Calculated properties

| Formula | Symmetry | Case | Method | Remark | Result |
|---|---|---|---|---|---|
| monoclinic hafnium oxide | - | C substituting for O adjacent to Ta substituting for Hf (C<sub>O</sub>–Ta<sub>Hf</sub>), charge -2, spin 1/2, on the O site with 4 Hf at a mean 2.20 Å, about C1 symmetry, nucleus: O with 3 Hf at 2.13 to 2.24 Å and 1 Ta at 2.20 Å, 2.2 Å from the atom with the most spin | r2SCAN on HSE06 geometries | - | nuclear quadrupole coupling constant of ¹⁷O -1.13 MHz; Voronoi atomic spin population ρ 0.046 electrons |
| gallium nitride (GaN) | - | Cd substituting for Ga adjacent to Fe substituting for Ga (Cd<sub>Ga</sub>–Fe<sub>Ga</sub>), charge 0, spin 2, about C1 symmetry, nucleus: Ga with 4 N at 1.93 to 1.96 Å, 3.23 Å from the atom with the most spin | PBEsol on HSE06 geometries | the isotropic part lacks core polarization | gallium-69 contact hyperfine constant 22.5 MHz; Ga-69 dipolar hyperfine constant A<sub>dip</sub> (A∥ = A<sub>iso</sub> + 2A_dip) 2.41 MHz |
| surface reaction IrH(PF<sub>3</sub>)<sub>4</sub>(ads) → IrH(PF<sub>3</sub>)<sub>3</sub>(ads) + PF<sub>3</sub>(ads) on CO-covered Ir(111) (5.6 CO per nm²) | - | A = 1.61 nm² | RPBE//rev-vdW-DF2 | no saddle was found on the path | proposed-path E<sub>max</sub> relative to infinitely separated product adsorbates 3.37 eV; barrier along the proposed path, relative to the gas-phase reactant 3.38 eV |
| CH<sub>3</sub>CHCH<sub>2</sub>(ads) on (Al,Rh)-terminated RhAl(110) with Al(CH<sub>3</sub>)(ads) already present at 5.9 nm⁻² | - | A = 1.01 nm² | rev-vdW-DF2 | - | longest carbon-hydrogen bond length in the adsorbate 1.10 Å; longest C–C bond in the adsorbed species 1.50 Å |
| NbB2 | P6/mmm | Ti migration by the vacancy mechanism, on Nb's site, paired with a vacancy of Nb | optB86b-vdW on r2SCAN geometries | not checked against measurements; activation energies built on it missed their lab check | activation energy for migration within the (001) plane 6.04 eV; upper bound on the migration barrier for three-dimensional diffusion 8.44 eV; E<sub>saddle</sub>,max (solute hops) − E<sub>min</sub> (solute–vacancy pair) 5.10 eV |
| dissociation of adsorbed CH<sub>3</sub>CHCH<sub>2</sub> into adsorbed CH<sub>2</sub>CHCH<sub>2</sub> and adsorbed H on the Si-terminated (011) surface of IrSi (b < a < c setting) precovered with 5.1 Cl per nm² | - | A = 1.57 nm² | r2SCAN+rVV10//rev-vdW-DF2 | the same calculation in rev-vdW-DF2 missed its lab check on clean surfaces' barriers; the layer rearranges into a higher form than its reference, and a lower one may exist; any barrier to entering the layer is left out | saddle-point energy with respect to the gaseous reactant -0.21 eV |
| SiH<sub>3</sub>CH<sub>3</sub>(ads) → SiH<sub>2</sub>CH<sub>3</sub>(ads) + H(ads) on Si-terminated tetragonal MoSi<sub>2</sub>(112), N(CH<sub>3</sub>)<sub>2</sub>-precovered at 4.0 nm⁻² | - | A = 1.24 nm² | harmonic transition-state theory on RPBE//rev-vdW-DF2 | the barrier may be too high, as the path starts above the reactants' lowest state; the saddle has no imaginary mode on a rigid slab; the barrier may be too low, as DFT didn't follow the whole path | log10(k<sub>rev</sub>/s⁻¹) at 300 °C, per site at unit coverages -0.5; base-10 logarithm of the reaction probability per incident gas molecule at 300 °C, if not blocked by the layer -22.1 |
| Ge–O bond-breaking reaction in acid hydrolysis of SiGe oxide with H<sub>3</sub>O⁺(aq), modeled by the Ge(OH)F<sub>2</sub>-OSiH<sub>3</sub> cluster | - | 3 additional explicit H₂O, etchant at 1 mol L⁻¹, associative reaction path | ωB97M-V/C-PCM//B3LYP-D4 | this method missed its lab check; probably too high, as the hydronium must stay beside the bond | reactant-complex free energy at 25 °C, referenced to the free reactants 46.1 kJ/mol; Gibbs energy of activation Δ‡G for TS1 measured from the isolated reactants (formation of the Ge-O bond, 25 °C) 55.2 kJ/mol; ΔG(INT1, adduct) at 25 °C relative to separated reactants 31.0 kJ/mol; free energy at 25 °C of the second activated complex (2 hydrogen transfers) relative to the sum of the individual reactant free energies 65.0 kJ/mol; G<sub>rel</sub> of intermediate 2 (adduct, 25 °C, reference: reactants at infinite separation) 49.1 kJ/mol; relative Gibbs energy of the third transition state (hydrogen transfer, 25 °C, separated reactants = 0) 44.2 kJ/mol |
| RuAl(110) with 4.0 F per nm² on its terrace | - | etch step *RuF + *F → RuF2(g) (the Ru is an adatom, and takes F from the terrace), 1.00 nm² cell | transition-state theory on rev-vdW-DF2//r2SCAN+rVV10 | not checked against measurements; its electronic state is in doubt; r2SCAN+rVV10's magnetism here may be an artefact; the products lie above the transition state | lg(k/s⁻¹) for passage over the barrier at 25 °C -6.4; lg(k/s⁻¹) for passage over the barrier at 250 °C 2.0; lg(k/s⁻¹) for passage over the barrier at 600 °C 6.5 |
| β-gallium oxide | - | N substituting for O adjacent to a vacancy on the Ga sublattice (N<sub>O</sub>–V<sub>Ga</sub>), Ga site: 4-fold O coordination, mean distance 1.84 Å, O site: 3-fold Ga coordination, mean distance 1.87 Å, net moment 1 μB (q = -1) and 0 μB (q = -2), metastable geometry for q = -1 | HSE06 | one charge is never the lowest (negative U) | transition level ε(-2/-1) measured from the VBM 2.24 eV; transition level ε(-2/-1) measured down from the CBM 1.97 eV |
| a-InGaZnO (In:Ga:Zn = 10:1:1) | - | O atom (bonded to 2 In and 1 Ga; 2.86 Å from the defect) at an O vacancy (charge +2; the missing O was bonded to 3 In and 1 Ga; nearest metals Ga at 2.2 Å, In at 2.3 Å, In at 2.8 Å and Ga at 3.9 Å) | HSE06 on r2SCAN geometries | such values missed their lab check; a learned potential made the glass; includes a lasting rearrangement of the glass | ¹⁷O quadrupolar coupling constant C_Q 3.23 MHz |
| initially clean Au(100) after adsorption of 11.9 F atoms per nm² | - | reaction HF(g) → F(surface) + 1/2 H2(g), cell area 1.34 nm² | RPBE//r2SCAN+rVV10 | r2SCAN+rVV10 missed its lab check; a rebuilt layer, which a real surface needn't reach | avg. reaction energy, zero to current coverage 1.29 eV |
| unsupported 8-cation-layer (101) slab cleaved from ferroelectric o-Hf<sub>0.5</sub>Zr<sub>0.5</sub>O<sub>2</sub> (Pca21) | - | polar direction c, Hf/Zr/Hf/Zr plane sequence, each surface loses 3 O per 37 Å² cell and gains 2 F per O lost | PBEsol on r2SCAN+rVV10 geometries | not checked against measurements; it may have no barrier to the lower form; only metastable | difference in vacuum energy level, positively poled face minus negatively poled face -1.24 eV |
| Ga DB backed by three As atoms near the GaAs(110)/HfO<sub>2</sub> interface | - | 1.0 Å into the GaAs from interface 2, the lower (110) face of GaAs against HfO2, total charge 0, reaction: Ga• + H2O → Ga-OH + H | LC-ωPBE | one path at one site in one model; the dangling bond's spin starts on another atom; the released atom ends up bonded, not free; not checked against measurements | E<sub>TS</sub> − E<sub>FS</sub> 1.27 eV |
| AlN(0001) surface with 3/4 of the topmost Al atoms terminated by OH and the remaining 1/4 by H<sub>2</sub>O | - | surface O atom (bonded to Al, and to Si of the adsorbate; level with the adsorbate-free surface's top heavy atom) beside intact adsorbed SiH2Cl2, adsorbate coverage of 1.00 per nm² | PBEsol ΔSCF on r2SCAN+rVV10 geometries | its lab check passed, but had no case like this; the slab has an unscreened polarization field; the surface is metastable, as it has a lower form; the slab's own field lowers the top's lines by roughly 0.55 eV against the substrate's; at best metastable, as a reacted form is lower; a bond of the surface opens | O 1s core-level binding energy (CLBE, from the surface's pre-adsorption vacuum level, aligned to one measured peak) 535.53 eV |
| α-cristobalite SiO<sub>2</sub>(101) surface with 4.9 single silanol groups per nm² | - | band of the Si-O stretch of OH bonded to Hf and Si (one mode per cell) at the reacting site before the step Hf-O-H* + SiMe3(NMe2) → Hf-O-SiMe3* + HNMe2 (earlier: HfCl4 binds at O-H and loses Cl as HCl, then H2O replaces the grafted group's Cl with OH, releasing HCl (three times)), simulation cell of 1.6 nm² | PBEsol | such values missed their lab check in r2SCAN+rVV10 | band position (harmonic approximation) 828 cm⁻¹ |
| bare tetragonal SrTiO3(001), TiO2-ended | - | ordered monolayer of the amine C10H6F17N (R-NH2 → RNH2*, R = 1H,1H,2H,2H-perfluorodecyl), surface density 3.3 molecules per nm², 1 in each cell | rev-vdW-DF2 | - | number of gauche defects in the tails 0 per cell; average number of molecule–surface bonds 1 per molecule; molecule–substrate bond length d(N–Ti) 2.25 Å |
| gallium zinc oxide (amorphous, 1 Ga per 1 Zn) | - | 11 O atoms (those within 4 Å of the defect) at an O vacancy holding one H (charge -1; as H on metal; the missing O was bonded to 1 Ga and 3 Zn; nearest metals Ga at 1.8 Å, Zn at 2.6 Å, Zn at 2.6 Å, Zn at 2.7 Å and Ga at 2.8 Å) | r²SCAN | not checked against measurements; a learned potential made the glass; metals trap two of the electrons; includes a lasting rearrangement of the glass; without the cell's charged background, about 0.2 eV higher per unit of positive charge | average initial-state O 1s BE shift vs. the same atoms in the defect-free cell 0.10 eV |
| the aqueous reaction HCl + Ge(OH)(SiH3)3 → H2O + GeCl(SiH3)3 | - | undissociated molecules at 1 mol/L in pure water, no explicit solvent | r2SCAN-D4/SMD//B3LYP-D4 | checked against only a few measurements | ΔG at 25 °C -59.9 kJ/mol |
| clean cubic TaN(100) in a distorted geometry | - | surface Ta atom (bonded to 5 N, and to F of the adsorbate; 0.7 Å below the adsorbate-free surface's top heavy atom) beside intact adsorbed hexafluorobutadiene, adsorbate coverage of 0.65 per nm² | PBEsol ΔSCF on r2SCAN+rVV10 geometries | its lab check passed, but had no case like this; the thin slab distorts; the surface is metastable, as it has a lower form; the slab is probably too thin, so it may be 0.4 eV off; its calibration, in a metal, may not carry over; at best metastable, as a reacted form is lower | Ta 4f7/2 core-level binding energy relative to E<sub>F</sub> (calibrated against one experimental peak) 23.88 eV |
| sapphire (alumina) | - | Mg substituting for Al adjacent to Zn substituting for Al (Mg<sub>Al</sub>–Zn<sub>Al</sub>), charge +1, spin 3/2, about C1 symmetry, nucleus: Al with 6 O at 1.83 to 1.99 Å, 6.6 Å from the atom with the most spin | PBEsol on HSE06 geometries | the isotropic part lacks core polarization | a<sub>iso</sub>(²⁷Al) -5.73 MHz; ²⁷Al anisotropic hyperfine constant b (A∥ = a + 2b) 0.25 MHz |
| the gas-phase dissociation MnCp(CO)2(NH3) → Mn(CO)2(NH3) + Cp | - | - | r2SCAN-D4//ωB97X-D3(BJ) | not checked against measurements; the double hybrid and the other functionals disagree | bond dissociation energy D_0 4.14 eV |
| polar orthorhombic (Pca21) ZrO<sub>2</sub> | - | (101)-oriented film at +1% biaxial strain, lowest unconstrained polarization-switching path found for 32 formula units | HSE06 on r2SCAN+rVV10 geometries | - | theoretical VBM–CBM gap (at the transition state) 5.8 eV |
| a-InGaZnO (In:Ga:Zn = 1:2:1) | - | Zn atom (neighbours O at 1.92, 1.93 and 2.06 Å; H at 1.65 Å; nearest metal Zn at 2.92 Å; 1.65 Å from the defect) at interstitial H (charge -1; as H on metal; nearest metals Zn at 1.6 Å, Ga at 1.8 Å, Ga at 2.6 Å, Ga at 3.2 Å and In at 3.2 Å) | r²SCAN | not checked against measurements; a learned potential made the glass; usually not the lowest form at this charge; includes a lasting rearrangement of the glass; without the cell's charged background, about 0.2 eV higher per unit of positive charge; with the core hole its sign may differ | initial-state Zn 1s binding energy relative to the average for zinc in the defect-free film -0.06 eV; ΔE<sub>B</sub>(Zn 1s, initial state) with respect to the same site in the defect-free cell 0.01 eV |
| bare Mo(110) | - | band of the C-O stretch of O bonded to C and two Mo (the higher in wavenumber of 2 such; one mode per cell) at the reacting site after the step W(CO)6 → W(CO)5* + CO*, 1.1 nm² cell | PBEsol | such values missed their lab check in r2SCAN+rVV10; the product may have lower forms | band position (harmonic approximation) 1351 cm⁻¹ |
| clean GaP(001)-2×4 with heterodimers | - | reaction H2O(g) → OH* + H* (dissociative adsorption; OH goes to the Ga atom and H to the P atom) at the two atoms of one dimer (bare Ga and bare P), simulation cell of area 2.36 nm² | HSE06-D3(BJ)//r2SCAN+rVV10 | its k-points omit Γ, so the gap may be too wide | theoretical HOMO–LUMO gap of the thin slab before reaction (including surface states) 1.94 eV; vacuum-aligned highest occupied eigenvalue of the initial slab -5.05 eV; energy of the slab's lowest unoccupied state relative to the vacuum level before reaction -3.12 eV; theoretical thin-slab band gap including surface states at the transition state 1.95 eV; theoretical thin-slab E<sub>g</sub> including surface states in the adsorbed-product state 1.88 eV |
| defect complex of an oxygen vacancy and an added fluorine atom near the a-HfO<sub>2</sub>/a-In<sub>3</sub>GaZn<sub>2</sub>O<sub>8</sub> heterointerface | - | a-In<sub>3</sub>GaZn<sub>2</sub>O<sub>8</sub> side of interface 1, d = 1.2 Å | r²SCAN | one site in one model; the defect moves or rebonds away from this site; a lower structure may be missing; not checked against measurements | binding energy (positive if bound) relative to interstitial F 5.4 Å into the amorphous In<sub>3</sub>GaZn<sub>2</sub>O<sub>8</sub>, Fermi level at the VBM of amorphous In<sub>3</sub>GaZn<sub>2</sub>O<sub>8</sub> 1.81 eV |
| gallium zinc oxide (amorphous, 2 Ga per 1 Zn) | - | O atom (bonded to 2 Ga and 1 Zn; 2.53 Å from the defect) at an O vacancy (charge +2; the missing O was bonded to 3 Ga; nearest metals Ga at 2.7 Å, Ga at 2.7 Å, Ga at 3.3 Å, Zn at 3.3 Å and Ga at 3.3 Å) | LAK on r2SCAN geometries | such values missed their lab check; a learned potential made the glass | ¹⁷O quadrupolar coupling constant C_Q 3.67 MHz |
| H-elimination step cyclo[CH<sub>2</sub>CH<sub>2</sub>CH<sub>2</sub>CH<sub>2</sub>CH<sub>2</sub>]* → cyclo[CH<sub>2</sub>CH<sub>2</sub>CH<sub>2</sub>CH<sub>2</sub>CH]* + H* on an Pt(111) slab | - | - | optB88-vdW//rev-vdW-DF2 | not checked against measurements | ΔE<sub>rxn</sub> (species adsorbed separately) -0.07 eV |
| layer of atomically adsorbed H on the Al-terminated NiAl(100) face | - | H at a coverage of 10.6 × 10¹⁸ atoms m⁻² | r2SCAN+rVV10 on rescaled rev-vdW-DF2 geometries | the same calculation in rev-vdW-DF2 missed its lab check on pure metals; the clean slab may be magnetic | E<sub>ads</sub> per H atom (reference ½ H<sub>2</sub> gas, exothermic < 0) -0.33 eV |
| silicon (Si) | - | substitutional Bi adjacent to the Si self-interstitial (Bi<sub>Si</sub>–Si<sub>i</sub>), charge 0, spin 1/2, about Cs symmetry, nucleus: Si with 4 Si at 2.29 to 2.45 Å and 1 Bi at 3.06 Å, part of the defect, 3.06 Å from the atom with the most spin | HSE06 | the isotropic part lacks core polarization | Si-29 contact hyperfine constant -11.5 MHz; ²⁹Si dipolar hyperfine coupling T (A∥ = a<sub>iso</sub> + 2T) -7.51 MHz |
| perovskite BaTiO<sub>3</sub>/BaZrO<sub>3</sub> (110) superlattice | - | 3 and 1 cation planes in turn, stress-free, space group Pmm2, pseudocubic axes a ≤ b | r2SCAN+rVV10 | not checked against measurements | average Ti polar off-centering along a 0.000 Å; average polar displacement of Ti along b 0.000 Å; average Ti polar off-centering along c 0.196 Å |